Computed values

- clean Ru(0001), (cyclopentadienyl)tris(dimethylamido)hafnium adsorbed on a full inhibitor layer of butanal (bound by butanal → C4H7O* + ½ H2; 3.8 per nm²), surface cell area 1.57 nm²: optB88-vdW//r2SCAN+rVV10 (remark: not checked against measurements) molecular adsorption energy (negative if bound) -0.96 eV
- a-SiO₂ with an OH site density of 4.1 sites/nm², H2 adsorbed on a full inhibitor layer of methanesulfonic acid (bound by MeSO3H + OH* → CH3SO3* + H2O; 3.4 per nm²), surface cell area 1.45 nm²: ωB97M-V//r2SCAN+rVV10 (remark: r2SCAN+rVV10 missed its lab check on layers' densities and losses; one patch of a glass that a learned potential made; the slab has a lower form) molecular adsorption energy (negative if bound) -0.12 eV